Calculated properties

| Formula | Case | Method | Remark | Passivation reaction energy (negative if exothermic) exchanging atoms with O2 molecules and H2 molecules at a Fermi level at mid-gap of Si0.25Ge0.75 [eV] | Reaction energy for defect + H2O → passivated defect + 1/2 H2 (negative if exothermic), Fermi level at midgap of Si0.25Ge0.75 [eV] |
|---|---|---|---|---|---|
| a Ge dangling bond (backed by two Ge and one Si) with added OH near the interface of SiO2 on relaxed Si0.25Ge0.75(001) | 0.5 Å into the Si0.25Ge0.75 from interface 2 | HISS | one site in one model; the site was built around H, so may be tight; a lower structure may be missing; not checked against measurements | -3.32 | -0.56 |